Ga6SSe2Te3, nanosheet by HSE03 (remark: doubtful: it includes the strain energy of another functional's geometry) -> E_mix (reference: Ga2TeSe and Ga2TeS sheets of the same type) -1.792 meV per atom